{"formula": "OH-modified Si(111) with one Si–OH bond at every surface Si atom", "case": "band of the antisymmetric Si-O stretch of O bonded to two Si (one mode per cell) at the reacting site after the step O-H* + SiMe3(NMe2) → O-SiMe3* + HNMe2, in-plane cell area of 1.2 nm²", "xc": "rev-vdW-DF2", "remark": "an idealized termination; the product may have lower forms", "harmonic frequency ω [1/cm]": 1046}
{"formula": "HfC", "sg": "Fm-3m", "case": "Pd on Hf's site", "xc": "PBEsol on r2SCAN geometries", "remark": "not checked against measurements", "solution energy of Pd relative to bulk Pd and bulk Hf [eV]": 5.43}
{"formula": "In-Ga-Zn oxide (amorphous, 2:3:1 metal atomic ratio)", "case": "O atom (bonded to 2 In and 1 Ga; to 1 In, 1 Ga and 1 Zn without the defect; 2.71 Å from the defect) at an O vacancy holding one H (charge +1; as H on metal; the missing O was bonded to 3 In; nearest metals In at 2.0 Å, In at 2.1 Å, In at 2.4 Å, Ga at 3.1 Å and Zn at 3.3 Å)", "xc": "LAK on r2SCAN geometries", "remark": "such values missed their lab check; a learned potential made the glass", "NQCC C_Q for ¹⁷O [MHz]": 3.48}
{"formula": "the gas-phase ligand exchange Ti(CH3)Cl3 + SiCl4 → TiCl4 + SiCl3CH3", "xc": "transition-state theory with Eckart tunneling on r2SCAN-D4//ωB97X-D3(BJ)", "remark": "not checked against measurements", "log10 rate constant (cm3 molecule-1 s-1, 100 °C, high-P limit)": -35.9, "log10 rate constant (cm3 molecule-1 s-1, 200 °C, high-P limit)": -31.7, "log10 rate constant (cm3 molecule-1 s-1, 300 °C, high-P limit)": -28.9, "log10 rate constant (cm3 molecule-1 s-1, 400 °C, high-P limit)": -27.0}
{"formula": "amorphous In-Zn oxide (In:Zn = 2:1)", "case": "O atom (bonded to 3 In; to 4 In without the defect; 2.47 Å from the defect) at an O vacancy holding two H (charge +2; as one H on metal and a hydroxyl; the missing O was bonded to 4 In; nearest metals In at 2.1 Å, In at 2.3 Å, In at 2.3 Å, In at 2.7 Å and Zn at 3.7 Å)", "xc": "HSE06 on r2SCAN geometries", "remark": "such values missed their lab check; a learned potential made the glass", "NQCC C_Q for ¹⁷O [MHz]": 5.47}
{"formula": "otherwise clean GaP(110) surface", "case": "reaction Al(CH3)2* → AlCH3* + CH3* (decomposition of an adsorbed fragment; the group's CH3 moves to a surface Ga atom that is bonded to its site, and its Al atom bonds to a surface P atom that is two bonds from its site) at two bonded surface atoms (Ga-CH3 and P-Al(CH3)2), in-plane supercell area of 1.25 nm²", "xc": "r2SCAN+rVV10", "remark": "its k-points omit Γ, so the gap may be too wide; the surface rearranged as it relaxed", "calculated transition-state bandgap of the thin slab with surface states included [eV]": 1.91, "calculated E_gap (thin slab, incl. surface states, products adsorbed) [eV]": 1.98}
{"formula": "surface reaction CH₃CH₂I(ads) → C₂H₅(ads) + I(ads) on Ir(111) precovered with 1.9 ethylcyclopentadienyl groups per nm²", "case": "in-plane cell area 1.61 nm²", "xc": "RPBE//rev-vdW-DF2", "remark": "any barrier to entering the layer is left out; further bonds break past the saddle", "transition-state energy relative to the gas-phase reactant [eV]": 0.49}
{"formula": "bare MgO(100)", "case": "band of the symmetric N-C stretch of CH3 bonded to N (one mode per cell) at the reacting site after the step SiMe3(NMe2) → SiMe3* + NMe2*, in-plane cell area of 1.4 nm²", "xc": "HSE06-D3(BJ)", "remark": "such values missed their lab check in r2SCAN+rVV10; the product may have lower forms", "harmonic frequency ω [1/cm]": 978}